Calculated properties

1. ordered Ga0.75Al0.25P (#215), Ag_Al defect, an ordered alloy: DD-RSH-CAM minimum Ag–P interatomic distance in charge state -2 2.44 Å, Ag displacement from the ideal lattice site, charge state -2 0.01 Å